Calculated properties

compound  symmetry  theory  remark  formation energy [eV per atom]
H2InBr5  P1, No. 1  MACE-MPA-0+D3(BJ) (machine-learned potential)  -  -0.79
SrCaSn2Te3S  Pm, No. 6  GGA-PBEsol  -  -1.00
W2S3Se  Imm2, No. 44  SCAN  doubtful: it includes the strain energy of another functional's geometry  -0.55
Cd5PbS4Se2  P3m1, No. 156  PET-OMAD-S+D3(BJ) (machine-learned potential)  -  -0.53